Calculated properties

Calculations on Mg solute at the Σ9(221)[1$\bar{1}$0] STGB in bcc Mo (Γ = 1/0.89 atoms/nm²) with DFT (r2SCAN) (remark: not checked against measurements) yield a surface binding energy of the solute relative to a substitutional site in bulk Mo, negative for binding, at the most stable site on either fracture surface of -2.08 eV.